Computed values

TiHf3Sb2As2 (space group P3m1, No. 156) by r2SCAN => CIELAB lightness L* 74, a* 0.00, b* value -1, CIELAB chroma 1
EuLaTe4 (space group P4mm, No. 99) by r2SCAN+rVV10 => on-site magnetic moment m_Eu 6.72 μB
MnSn2SbSe5 (space group Cmc21) by r2SCAN+rVV10 => rate of change of the band gap with pressure 11.7 meV/GPa, calculated hydrostatic deformation potential of the gap (dE_g/dlnV) -0.38 eV, calculated aV (lowest direct gap) -1.12 eV, normalized volume derivative of the magnetic moment, (V/M)(dM/dV) 0.30, bulk modulus 32.2 GPa
AlY4Se3 (space group Pm-3m, No. 221) by r2SCAN => CIELAB lightness L* 65, a* 3, b* value -1, CIELAB chroma 3
InSc2P (space group R-3m, No. 166) by r2SCAN => real dielectric function ε1(633 nm) 6.4, imaginary part of the relative permittivity at 633 nm 16
GaAgSr4 (space group P4/mmm, No. 123) by r2SCAN => ρλ figure of merit along the worst transport axis 111 ×10⁻¹⁶ Ω m²
AgPd2RhSc4 (space group R-3m, No. 166) by r2SCAN => density of states at the Fermi energy 0.54 per eV per atom
Y2Ni3AgSi4 (space group P-4m2) by r2SCAN => density of states at the Fermi energy 0.37 per eV per atom
AuCuF4 (space group P-1, No. 2) by r2SCAN => electron DOS effective mass 6.8 m_e, conduction-band effective DOS at room temperature 4.4e+20 per cm³, energy distance to the next-lowest conduction band with the same spin orientation 0.01 eV, hole effective mass 12 m_e, density of states effective mass of holes 9.8 m_e, 300 K effective density of valence-band states NV 7.7e+20 per cm³
GaIrCa2 (space group R3m, No. 160) by r2SCAN+rVV10 => CIELAB lightness L* 74, a* -2, b* value -7, CIELAB chroma 7
Ga5AuY (space group P4/mmm, No. 123) by r2SCAN => average Bader volume of Y 15.2 Å³, average Bader volume of Au 23.6 Å³, average Bader volume of Ga 19.2 Å³
Au2PtSr3 (space group Cmmm, No. 65) by r2SCAN => density of states at the Fermi energy 0.55 per eV per atom
NaSi2O4(OH)·H2O (space group Fdd2, No. 43) by r2SCAN => bulk modulus 48 GPa
PaCo2K3O6 (space group C2/m, No. 12) by HSE06 => calculated band gap Eg 3.97 eV
Zn6O11B3H (space group R3c, No. 161) by r2SCAN => valence-band separation Ev1 − Ev2 0.00 eV
Ti3CTe3 (space group P21/m) by r2SCAN+rVV10 => E_f -0.83 eV/atom
Bi2MgSrNa2 (space group Pmc21, No. 26) by r2SCAN+rVV10 => mh* (∥ c) 0.17 m_e, effective hole mass parallel to b 0.88 m_e, mh* along a 1.1 m_e
Ba3O2At2 (space group C2/m) by r2SCAN+rVV10 => effective hole mass parallel to b 2.2 m_e, mh* along a 20 m_e
SnCrCuS4 (space group Imma, No. 74) by r2SCAN => electric field gradient Vzz at Cu -0.28 ×10²¹ V/m², Cu quadrupolar asymmetry parameter ηQ 0.00, Cu quadrupolar coupling constant CQ (absolute value) 1.47 MHz, highest-frequency Cu NQR line 0.737 MHz, electric field gradient Vzz at Cr -0.38 ×10²¹ V/m², Cr quadrupolar asymmetry parameter ηQ 0.96
PtIrMoW (space group Pmmm, No. 47) by r2SCAN => volume 15.0 Å³/atom
C15H10CdO6 (space group P2/c, No. 13) by r2SCAN+rVV10 shifted to the HSE06 gap => real part of the refractive index for E ∥ c at 589 nm 1.61, nb(589 nm) 2.01, refractive index at 589 nm normal to the bc plane 2.13
Cu2TeSeS2 (space group Cmc21, No. 36) by r2SCAN => ⟨q_Bader⟩(Cu) 0.54 e, ⟨q_Bader⟩(Te) 0.87 e, ⟨q_Bader⟩(Se) -0.53 e, ⟨q_Bader⟩(S) -0.71 e
AlGa2Ag (space group R3m, No. 160) by r2SCAN => Al 3p orbital occupancy per atom 1.9, EF-referenced center of mass of the occupied Al 3p partial DOS -5.06 eV
Sn2ZnHgSb4 (space group I-4, No. 82) by HSE06 => calculated band gap Eg 0.00 eV
AlZnF5 (space group C2/c, No. 15) by r2SCAN => volume 11.4 Å³/atom
TiPdO4 (space group I41md, No. 109) by r2SCAN => r2SCAN band gap without spin-orbit coupling 0.84 eV
Co9CeGe4 (space group I4/mcm, No. 140) by r2SCAN => PDOS(EF) of cerium 5d orbitals per eV per atom of Ce 0.39, PDOS(EF) of cerium 4f orbitals per eV per atom of Ce 1.76, PDOS(EF) of cobalt 3d orbitals per eV per atom of Co 0.62, PDOS(EF) of germanium 4s orbitals per eV per atom of Ge 0.032, PDOS(EF) of germanium 4p orbitals per eV per atom of Ge 0.27
Sn2Cu2La (space group I4/mmm, No. 139) by r2SCAN => Cu quadrupolar coupling constant CQ (absolute value) 8.02 MHz, highest-frequency Cu NQR line 4.01 MHz, electric field gradient Vzz at Sn 12.0 ×10²¹ V/m², Sn quadrupolar asymmetry parameter ηQ 0.00
Pd8InP2 (space group C2/m) by r2SCAN => single-crystal elastic constant C44 36.4 GPa, single-crystal elastic constant C55 49.5 GPa, single-crystal elastic constant C66 16.8 GPa, single-crystal elastic constant C15 -13.4 GPa, single-crystal elastic constant C25 -9.4 GPa, single-crystal elastic constant C35 -10.4 GPa
Ni9TiGe2 (space group P4/mmm, No. 123) by r2SCAN => average Bader volume of Ti 8.7 Å³, average Bader volume of Ni 11.1 Å³, average Bader volume of Ge 12.4 Å³
C10H14F6N2O4V2 (space group P-1, No. 2) by r2SCAN+rVV10 => average Bader volume of N 13.3 Å³, average Bader volume of H 3.6 Å³, average Bader volume of V 7.2 Å³, average Bader volume of C 10.0 Å³, average Bader volume of O 16.4 Å³, average Bader volume of F 14.6 Å³
Zn3Sb2 (space group P-421m, No. 113) by r2SCAN => Zn 3d orbital occupancy per atom 10, EF-referenced center of mass of the occupied Zn 3d partial DOS -7.86 eV, Sb 5s orbital occupancy per atom 1.8, EF-referenced center of mass of the occupied Sb 5s partial DOS -9.71 eV, Sb 5p orbital occupancy per atom 4.4, EF-referenced center of mass of the occupied Sb 5p partial DOS -3.03 eV